Simulation summary

hexagonal La₂O₃, hafnium–hydrogen complex (Hf_La–Hᵢ), charge -1, spin 1/2, about Cs symmetry, nucleus: La with 7 O at 2.33 to 2.76 Å, 4.07 Å from the atom with the most spin, mean of 2 alike by DFT-HSE06 (remark: a lower, rearranged state exists; the cell is far too small for this state) → net spin on the atom (in its Voronoi cell) 0.004 electrons, net d spin on the atom (in its PAW sphere) 0.002 electrons, net f spin on the atom (in its PAW sphere) 0.001 electrons
m-HfO₂, zirconium–oxygen complex (Zr_Hf–Oᵢ), charge -1, spin 1/2, about C1 symmetry, nucleus: Hf with 8 O at 2.05 to 2.32 Å, 2.18 Å from the atom with the most spin by PBEsol on HSE06 geometries (remark: this charge is never the stable one) → net spin on the atom (in its Voronoi cell) -0.009 electrons
diamond-cubic Ge (space group #227), substitutional cobalt dopant (CoGe), at the measured lattice, charge 0, spin 1/2, about C3v symmetry, nucleus: Ge with 4 Ge at 2.44 to 2.46 Å, 3.99 Å from the atom with the most spin, mean of 3 alike by r²SCAN on HSE06 geometries (remark: may be spin-contaminated) → net spin on the atom (in its Voronoi cell) 0.002 electrons
4H-SiC (space group P63mc), C on Si's site next to interstitial C, 4H polytype, charge +1, spin 1/2, on the quasi-cubic site of Si, about Cs symmetry, nucleus: Si with 4 C at 1.86 to 1.89 Å, 2.6 Å from the atom with the most spin, mean of 2 alike by PBEsol on HSE06 geometries → net spin on the atom (in its Voronoi cell) 0.029 electrons
rutile O₂Sn (space group #136), manganese replacing tin (MnSn), charge 0, spin 3/2, about D2h symmetry, nucleus: Sn with 6 O at 2.06 to 2.09 Å, 3.69 Å from the atom with the most spin, mean of 4 alike by DFT-HSE06 → net spin on the atom (in its Voronoi cell) 0.001 electrons, net s spin on the atom (in its PAW sphere) 0.002 electrons, net p spin on the atom (in its PAW sphere) 0.001 electrons, net d spin on the atom (in its PAW sphere) -0.001 electrons
beta-Si3N4 (space group P63/m), interstitial Ir, charge +2, spin 1/2, about Ci symmetry, nucleus: Ir with 6 N at 2.26 to 2.54 Å, part of the defect and with the most spin by PBEsol on HSE06 geometries → net spin on the atom (in its Voronoi cell) 0.665 electrons
C (space group Fd-3m), Sn on C's site next to a vacancy of C, charge -1, spin 1/2, about C2h symmetry, nucleus: C with 4 C at 1.52 to 1.55 Å, 2.41 Å from the atom with the most spin, mean of 4 alike by r²SCAN on HSE06 geometries → net spin on the atom (in its Voronoi cell) 0.011 electrons
wurtzite AlN, hafnium–silicon complex (HfAl–SiAl), charge -1, spin 1/2, about Cs symmetry, nucleus: Si with 3 N at 1.85 to 1.87 Å and 1 Hf at 2.58 Å, part of the defect, 2.58 Å from the atom with the most spin by PBEsol on HSE06 geometries → net spin on the atom (in its Voronoi cell) 0.160 electrons
rutile O₂Ti (space group #136), osmium replacing titanium (OsTi), charge -1, spin 1/2, about C2h symmetry, nucleus: Ti with 6 O at 1.93 to 2.03 Å, 3.58 Å from the atom with the most spin, mean of 4 alike by DFT-HSE06 → net spin on the atom (in its Voronoi cell) 0.011 electrons, net d spin on the atom (in its PAW sphere) 0.011 electrons
monoclinic O₂Zr, selenium replacing oxygen (SeO), charge -1, spin 1/2, on the O site with 3 Zr at a mean 2.09 Å, about C1 symmetry, nucleus: Zr with 7 O at 2.06 to 2.29 Å, 3.13 Å from the atom with the most spin by r²SCAN on HSE06 geometries → net spin on the atom (in its Voronoi cell) 0.169 electrons
corundum (Al₂O₃), lanthanum–vacancy complex (LaAl–VO), charge +1, spin 1/2, about C1 symmetry, nucleus: Al with 5 O at 1.78 to 2.00 Å, 2.94 Å from the atom with the most spin by DD-PBE0 on HSE06 geometries → net spin on the atom (in its Voronoi cell) 0.159 electrons
zinc-blende GaP (space group F-43m), N on P's site next to O on P's site, charge 0, spin 1/2, about Cs symmetry, nucleus: P with 4 Ga at 2.35 to 2.43 Å, 2.43 Å from the atom with the most spin, mean of 2 alike by PBEsol on HSE06 geometries → net spin on the atom (in its Voronoi cell) 0.066 electrons